DFT results

Task: estimate the a learned potential (on structures that it relaxed and DFT didn't) result for Hf4BaS8 [R3m, #160] (ion: Ba, by: interstitial, directions: 1).
Answer: migration barrier for interstitial Ba, by a learned potential 0.38 eV